Computed values

crystal & space group & case & theory & calculated bandgap energy [eV] & experiment \\
\hline
Pt4NiPd4 & I4/mmm & - & r²SCAN & 0.00 & - \\
SnSi8C & Cm & (010) surface, thickness t = 3.7 Å & GGA-PBEsol & 0.76 & - \\
Mo8Nb2Hf & C2/m & (001) surface, thickness t = 20.6 Å & HSE & 0.00 & - \\
Ni6PdFe3 & P21/m & (010) surface, thickness t = 8.1 Å & HSE & 0.00 & - \\
RbInS2 & R-3m & - & GGA-PBEsol & 1.83 & - \\
CdZn3As4O14 & P1 & - & r²SCAN & 2.58 & - \\
Sr2Ca2SbBiO & I4mm & - & HSE & 1.41 & - \\
CuAu5 & - & (010)-oriented slab, film thickness ca. 8 Å, Miller–Bravais indices {11-20} in the hexagonal parent, Ag substitution at the outermost Au positions & HISS & 0.00 & - \\
AuPt & P4/nmm & - & WC & 0.00 & Au0.5Pt0.5 (alloy): band gap = 0 eV (metallic, no gap) \\
GaIn3Zn2Mg12 & P-6 & - & HSE & 0.00 & - \\
BaAgBiS3 & P21/m & (001) surface, 8.8 Å film & HSE & 2.58 & - \\
FePTe & P21/c & (001) surface, thickness t = 11.0 Å & GGA-PBEsol & 0.00 & - \\
Al3CuInMg2Ge2 & Amm2 & - & HSE & 0.00 & - \\
AlGa2Sc4BN8 & P1 & - & GGA-PBEsol & 1.42 & - \\
CoHfSi & P4/nmm & - & HISS & 0.00 & - \\
PbAu2Y2 & P42/mnm & - & HSEsol & 0.00 & - \\